Calculated properties

Compound	Space group	lab value	Functional	Remark	Result
lanthanum ruthenium phosphide LaRuP	P4/nmm	-	MACE-MPA-0 (machine-learned potential)	doubtful: it relaxed to a cell whose proportions differ from the given one's by over 8%	shear modulus (VRH average) 34.21 GPa; VRH-averaged elastic modulus E 85.72 GPa; elastic modulus C11 182.3 GPa; elastic modulus C12 80.71 GPa; elastic modulus C13 44.29 GPa; elastic modulus C33 34.81 GPa
TaMo4CN4	P3m1	-	SevenNet-0 (machine-learned potential)	-	shear modulus (VRH average) 113.0 GPa; VRH-averaged elastic modulus E 304.6 GPa; elastic modulus C11 455.8 GPa; elastic modulus C12 256.4 GPa; elastic modulus C13 227.7 GPa; elastic modulus C33 718.1 GPa
intermetallic LiScAgAl	F-43m	-	HSE12s	-	shear modulus (VRH average) 52.09 GPa; VRH-averaged elastic modulus E 127.5 GPa; elastic modulus C11 114.0 GPa; elastic modulus C12 58.61 GPa; elastic modulus C44 79.39 GPa; polycrystalline Poisson's ratio ν (Hill average) 0.224
barium bismuth oxide BaBi2O6	P-31m	-	DFT-PBEsol	-	shear modulus (VRH average) 30.76 GPa; VRH-averaged elastic modulus E 81.15 GPa; elastic modulus C11 154.2 GPa; elastic modulus C12 83.94 GPa; elastic modulus C13 44.05 GPa; elastic modulus C33 79.61 GPa
intermetallic TiRhAl6	P4/mmm	-	PET-OMAD-S (machine-learned potential)	-	shear modulus (VRH average) 57.22 GPa; VRH-averaged elastic modulus E 146.8 GPa; elastic modulus C11 175.2 GPa; elastic modulus C12 74.17 GPa; elastic modulus C13 91.81 GPa; elastic modulus C33 150.5 GPa
calcite-type InBO3	R-3c	-	DFT-PBEsol	-	shear modulus (VRH average) 71.81 GPa; VRH-averaged elastic modulus E 188.3 GPa; elastic modulus C11 319.5 GPa; elastic modulus C12 139.5 GPa; elastic modulus C13 114.4 GPa; elastic modulus C33 185.2 GPa
SnTi2Se6	C2/m	-	r2SCAN+rVV10	-	shear modulus (VRH average) 17.40 GPa; VRH-averaged elastic modulus E 44.50 GPa; polycrystalline Poisson's ratio ν (Hill average) 0.279
GaAl3SbAs3	Pmm2	-	DFT-HSE06	-	shear modulus (VRH average) 41.66 GPa; VRH-averaged elastic modulus E 104.1 GPa; maximum zone-centre phonon frequency ω_max of the modelled cell 375.6 cm⁻¹; formation energy referenced to the Pmm2 phases of GaAl3As4 and GaAl3Sb4 13.44 meV atom⁻¹; polycrystalline Poisson's ratio ν (Hill average) 0.249; HV (empirical estimate) 6.290 GPa
W2Mo3N5	P-6m2	-	PET-MAD-S 1.6 (machine-learned potential)	-	shear modulus (VRH average) 109.1 GPa; VRH-averaged elastic modulus E 291.6 GPa; elastic modulus C11 468.5 GPa; elastic modulus C12 188.3 GPa; elastic modulus C13 201.7 GPa; elastic modulus C33 567.2 GPa
Ca3SiO5 (tricalcium silicate)	P-43m	Ca3SiO5 (phase not stated): Young's modulus 135 GPa	rigid-ion Morse (force field)	-	shear modulus (VRH average) 34.81 GPa; VRH-averaged elastic modulus E 93.63 GPa; elastic modulus C11 126.3 GPa; elastic modulus C12 87.59 GPa; elastic modulus C44 51.58 GPa; polycrystalline Poisson's ratio ν (Hill average) 0.345
InAl2P2As	Imm2	-	DFT-PBEsol	-	shear modulus (VRH average) 38.53 GPa; VRH-averaged elastic modulus E 98.75 GPa; polycrystalline Poisson's ratio ν (Hill average) 0.281; HV (empirical estimate) 5.819 GPa; longitudinal acoustic velocity (polycrystalline average) 5.834 km s⁻¹
Ca3Te2Se	Immm	-	SevenNet-l3i5 (machine-learned potential)	-	shear modulus (VRH average) 19.58 GPa; VRH-averaged elastic modulus E 50.19 GPa; polycrystalline Poisson's ratio ν (Hill average) 0.282; longitudinal acoustic velocity (polycrystalline average) 3.958 km s⁻¹; transverse acoustic velocity vT in polycrystalline form 2.181 km s⁻¹; θD from elastic constants 231.5 K
ZrTi2S2Se4	P3m1	-	HSE06+D3(BJ)	-	shear modulus (VRH average) 35.34 GPa; VRH-averaged elastic modulus E 84.56 GPa; elastic modulus C11 138.1 GPa; elastic modulus C12 27.15 GPa; elastic modulus C13 13.43 GPa; elastic modulus C33 64.75 GPa
InGeGaTe3	I4mm	-	DFT-PBEsol	-	shear modulus (VRH average) 9.64 GPa; VRH-averaged elastic modulus E 26.83 GPa; elastic modulus C11 92.78 GPa; elastic modulus C12 57.14 GPa; elastic modulus C13 25.53 GPa; elastic modulus C33 36.29 GPa
Cd2AlAsN4	Pmn2_1	-	DFT-PBEsol	-	shear modulus (VRH average) 66.92 GPa; VRH-averaged elastic modulus E 175.4 GPa; maximum zone-centre phonon frequency ω_max of the modelled cell 811.7 cm⁻¹; polycrystalline Poisson's ratio ν (Hill average) 0.310; longitudinal acoustic velocity (polycrystalline average) 6.268 km s⁻¹; transverse acoustic velocity vT in polycrystalline form 3.286 km s⁻¹
HgGa4As4Se	R3m	-	PET-MAD-S 1.6 (machine-learned potential)	-	shear modulus (VRH average) 34.42 GPa; VRH-averaged elastic modulus E 86.65 GPa; elastic modulus C11 108.4 GPa; elastic modulus C12 34.21 GPa; elastic modulus C13 30.49 GPa; elastic modulus C33 132.5 GPa
MgHg3Se3Te	P3m1	-	AM05	-	shear modulus (VRH average) 12.75 GPa; VRH-averaged elastic modulus E 35.06 GPa; elastic modulus C11 66.66 GPa; elastic modulus C12 41.42 GPa; elastic modulus C13 33.93 GPa; elastic modulus C33 67.47 GPa
Ca3Ga3Ge2SbO14	P321	-	DFT-PBEsol	-	shear modulus (VRH average) 34.42 GPa; VRH-averaged elastic modulus E 93.27 GPa; elastic modulus C11 141.2 GPa; elastic modulus C12 83.48 GPa; elastic modulus C13 76.96 GPa
intermetallic Pd4CuAl3	P4/mmm	-	PET-MAD-S 1.6 (machine-learned potential)	-	shear modulus (VRH average) 40.81 GPa; VRH-averaged elastic modulus E 111.9 GPa; elastic modulus C11 159.9 GPa; elastic modulus C12 145.3 GPa; elastic modulus C13 130.1 GPa; elastic modulus C33 175.8 GPa
Li4ZnN2	R-3m	-	PET-OMAD-S (machine-learned potential)	-	shear modulus (VRH average) 46.57 GPa; VRH-averaged elastic modulus E 113.8 GPa; elastic modulus C11 124.4 GPa; elastic modulus C12 26.26 GPa; elastic modulus C13 27.16 GPa; elastic modulus C33 222.7 GPa
SnSi3GeO9	C2	-	MACE-MPA-0 (machine-learned potential)	-	shear modulus (VRH average) 34.89 GPa; VRH-averaged elastic modulus E 92.87 GPa; maximum zone-centre phonon frequency ω_max of the modelled cell 1045 cm⁻¹; formation energy referenced to the C2 phases of SnGe4O9 and SnSi4O9 -28.15 meV atom⁻¹; polycrystalline Poisson's ratio ν (Hill average) 0.331; longitudinal acoustic velocity (polycrystalline average) 5.793 km s⁻¹
YScZr	I4mm	-	SevenNet-l3i5 (machine-learned potential)	-	shear modulus (VRH average) 13.35 GPa; VRH-averaged elastic modulus E 37.33 GPa; elastic modulus C11 84.18 GPa; elastic modulus C12 41.32 GPa; elastic modulus C13 54.66 GPa; elastic modulus C33 81.85 GPa
barium palladium telluride BaPdTe	I4_1md	-	DFT-PBEsol	-	shear modulus (VRH average) 25.17 GPa; VRH-averaged elastic modulus E 66.29 GPa; elastic modulus C11 93.75 GPa; elastic modulus C12 33.31 GPa; elastic modulus C13 44.44 GPa
Rb2Na2SeTe	P4mm	-	DFT-PBEsol	-	shear modulus (VRH average) 10.06 GPa; VRH-averaged elastic modulus E 25.63 GPa; elastic modulus C11 35.23 GPa; elastic modulus C12 6.59 GPa; elastic modulus C13 14.31 GPa